DFT results

tetragonal Ca2F2Se (space group #139) by DFT (r2SCAN) → lowest zone-center optical phonon frequency (negative if imaginary) 95.14 cm^-1, mean electronic dielectric constant ε∞ 3.952, orientationally averaged refractive index in the long-wavelength limit 1.988, linear birefringence (e-ray index minus o-ray index) -0.224
rhombohedral CdHg4SeTe4 (space group #160), on the lattice of Hg4ZnSeTe4 by DFT (r2SCAN) → lowest zone-center optical phonon frequency (negative if imaginary) 13.19 cm^-1
tetragonal AuV (space group #129), on the lattice of TiAu by DFT (r2SCAN) (remark: doubtful) → lowest zone-center optical phonon frequency (negative if imaginary) 85.55 cm^-1
monoclinic CN2Nb2Ta (space group #8) by PET-OMat-S (machine-learned potential) → lowest zone-center optical phonon frequency (negative if imaginary) 175.4 cm^-1